* Si₆TaVW(010) slab (Fmm2), 15.8 Å film: HSE06 density of states within about 0.2 eV of the Fermi level 0.330 states/eV per atom
* NbNi₃, (001) slab, about 14 Å thick, with Sn for the outermost Nb: HSE06 density of states within about 0.2 eV of the Fermi level 0.428 states/eV per atom
* RhTa₂Zr₂(110) slab (I4/mmm), 9.4 Å film: r2SCAN density of states within about 0.2 eV of the Fermi level 0.815 states/eV per atom
* Mn5Rh (P-62m), (10-10) surface, 15.1 Å film: LDA (remark: doubtful: the cells may be in different spin or electronic states, so their differences needn't come from the stated change) density of states within about 0.2 eV of the Fermi level 1.313 states/eV per atom